IrAsO5 (space group P2_12_12_1) by r²SCAN+rVV10 → calculated density 6.74 g/cm^3, energy above the convex hull of competing phases 240 meV per atom, cohesive energy of the solid 4.38 eV/atom